Simulation summary

Formula	Space group	System	Method	Average nearest-neighbour interatomic distance [Å]	Vertical distance between the film's topmost and bottommost nuclei [Å]	Closest atom–atom distance [Å]
theta-TaN	-	(11-20) facet, thickness t = 10.2 Å	r²SCAN	2.166	8.654	2.055
Ga2CoRu	No. 123	(110) facet, thickness t = 8.2 Å	LDA	2.449	6.441	2.371
B1 YN	-	(110) facet, thickness t = 3.5 Å	GGA-PBE	2.160	1.437	2.160
Al2PAs	No. 156	(11-20) facet, thickness t = 3.9 Å	GGA-PBEsol	2.330	2.546	2.301